Simulation summary

Crystal & Functional & Activation barrier relative to the adsorbed reactant [eV] \\
\hline
cyclo[C(CH(CH$_{3}$)$_{2}$)CH$_{2}$CH$_{2}$CH(CH$_{3}$)CH$_{2}$CH$_{2}$](ads) → cyclo[C(CH(CH$_{3}$)$_{2}$)CH$_{2}$CH$_{2}$CH(CH$_{3}$)CH$_{2}$CH](ads) + H(ads) on Ru(10$\bar{1}$1) & RPBE//rev-vdW-DF2 & 0.18 \\